Computed values

Cl$_{4}$CsRb$_{3}$ in Im$\bar{3}$m / PBEsol / longitudinal sound speed in the polycrystalline material: 3.114 km s⁻¹ / v$_{t}$ (polycrystal): 1.779 km s⁻¹ / Θ$_{D}$ (elastic): 188.0 K